1. K2Mg2AsBi (P4mm, No. 99): DFT-HSE06 (remark: doubtful) harmonic mean of the directional hole effective masses 0.494 mₑ
2. ordered Zr0.75Ti0.25As (P3m1, No. 156): DFT-r2SCAN cell length a 3.787 Å, cell parameter along the c axis 12.68 Å, density 6.551 g/cc, mean nearest-neighbour (NN) spacing 2.658 Å, minimum nearest-neighbour distance 2.550 Å
3. IrCo7 (Fm-3m, No. 225), neutral cobalt vacancy (V_Co) (next to 10 Co and 2 Ir), 32 atoms/cell: DFT-r2SCAN average outward movement of the atoms coordinating the defect site -0.018 Å, largest displacement of a host atom 0.045 Å
4. CaTiF6, thin film exposing the (001) face, ~8 Å thick, outermost F replaced by H: HSE12s calculated energy gap 4.9 eV
5. CsCl-type NiAl: TPSS electronic density of states near the Fermi level (within about 0.4 eV) 0.436 states/eV per atom
6. Pd2Au3In3 (P31m, No. 157), substitutional silver on the gold site (Ag_Au), site fraction 1/9: r2SCAN+SOC electronic density of states near the Fermi level (within about 0.4 eV) 0.231 states/eV per atom
7. AuBiTe (P213, No. 198), (001) surface plane, t_film = 6.9 Å: DFT-r2SCAN EA 4.3 eV
8. TiSn2S2Se4 (P-3m1, No. 164), substitutional iodine on the selenium site (I_Se) (next to 3 Ti), site fraction 1/16: r2SCAN+rVV10 maximum site-projected spin moment 0.290 μB
9. YbGa2Al2 (I4/mmm, No. 139), neutral gallium vacancy (V_Ga), 25-atom supercell, referenced to the pure elements: SevenNet-0 (machine-learned potential) defect formation energy 0.7 eV
10. Cs2InCrI2Cl4 (I4/mmm): DFT-PBEsol magnetic moment per atom 0.3 Bohr magnetons per atom
11. YSc3In2N6 (P3m1, No. 156), neutral yttrium-on-indium antisite defect (Y_In) (site 1 of 2), 48-atom supercell, referenced to the pure elements: DFT-r2SCAN defect formation energy -3.9 eV
12. Ta3Nb2VC6 (C2/m), (010) surface, 9.3 Å film: DFT-HSE06 electronic density of states near the Fermi level (within about 0.2 eV) 0.273 states/eV per atom